First-principles data

Ti$_2$AlC (P6$_3$/mmc), migration of the In interstitial | DFT (r2SCAN) | transition-state indium magnetic moment: 0 μ_B | relaxation volume ΔV$_{rel}$ at the transition state: 18.5 Å3 | shortest In–Al separation in the transition-state geometry: 2.47 Å | shortest In–Ti separation in the transition-state geometry: 2.80 Å